Calculated properties

When LiFeC$_2$O$_6$ (space group R32) is calculated with SCAN (remark: doubtful), the CBM effective mass is 5.83 m0.
When ordered IrNiSi$_{0.5}$Ge$_{1.5}$ (space group Pm) (at 8 GPa) is calculated with GGA-PBEsol, the lattice parameter a is 5.397 Å, the b-axis length is 3.370 Å, the lattice parameter c is 5.898 Å, the theoretical density is 11.58 g/cm³, the mean NN distance is 2.347 Å and the shortest Ge–neighbor distance in the first coordination shell is 2.339 Å.
When BaAg$_2$S$_2$ (barium silver sulfide) (space group P-3m1) is calculated with rSCAN, the calculated bandgap is 1.25 eV.
When CuAlTi2O6 (space group R3) (+2.4% biaxial strain in the (0001) plane) is calculated with GGA-PBEsol, the volume is 10.0 A^3/atom.
When ZrO2 (space group P42/nmc) (-1.6% uniaxial strain along [100]) is calculated with GGA-PBE, the calculated E$_g$^dir is 4.131 eV. In experiments on ZrO2 (tetragonal, P42/nmc), the smallest direct gap is 5.87 eV (film, nanostructure, 5 nm layers in Al2O3 nanolaminate, Al2O3 absorption subtracted, optical transmission and reflection).
We ran GGA-PBEsol on Ti3NbCo12 (space group Cmmm) (-2.25% biaxial strain in the (010) plane) and found that its lattice parameter a is 6.914 Å, its b-axis length is 10.17 Å, its lattice parameter c is 4.889 Å, its theoretical density is 9.114 g/cm³, its mean NN distance is 2.436 Å and its shortest Co–neighbor distance in the first coordination shell is 2.428 Å.
We ran vdW-DF-cx on Ga$_3$P$_2$N (space group Cmc2$_1$) and found that its direction-averaged hole mass m$_h$ (harmonic mean) is 0.305 m0.
When BaSrZr2O6 (space group Amm2) (-3% biaxial strain in the (010) plane) is calculated with GGA-PBE (remark: doubtful), the strain energy is 26.77 meV per atom.
We ran PBE+D3(BJ) on Tl$_3$Cu$_5$O$_4$ (thallium copper oxide) (space group Cm) and found that its calculated bandgap is 0.31 eV.
When ordered Zr$_{0.25}$Ti$_{0.75}$Si$_{0.75}$Ge$_{0.25}$ (space group Pm) is calculated with GGA-PBEsol, the formation energy is -0.83 eV per atom.
When beta-Mg$_2$Si is calculated with HSEsol, the calculated E$_g$^dir is 2.549 eV. As measured, Mg2Si (Fm-3m) has a smallest direct gap of 2.27 eV (antifluorite, E0 transition at k = 0, tentative assignment, electroreflectance).
We ran GGA-PBE on InGaS$_3$ (indium gallium sulfide) (space group R3c) (-0.8% biaxial strain in the (0001) plane) and found that its strain energy is 1.459 meV per atom and its average of the two in-plane principal stresses (tension taken as positive) is -1.322 GPa.
We ran PBE+D3(BJ) on AuSbAsBr (space group R3m) and found that its lattice parameter a is 3.870 Å, its lattice parameter c is 27.06 Å, its theoretical density is 6.721 g/cm³ and its mean NN distance is 2.548 Å.
When ZrRe$_2$Mo intermetallic (space group P2/m) (at 10 GPa) is calculated with WC, the density of states N(E) averaged over approximately E$_F$ ± 0.2 eV is 0.637 states/eV per atom and the mean Fermi velocity ⟨v$_F$⟩ is 5.720 10⁵ m/s.
We ran GGA-PBEsol on ZnCrSi (zinc chromium silicide) (space group C2) and found that its formation energy is 0.03 eV per atom.
We ran GGA-PBEsol on Ge$_2$N$_2$O (space group Cmc2$_1$) (on the lattice of Ti2N2O) and found that its B$_0$ is 82 GPa.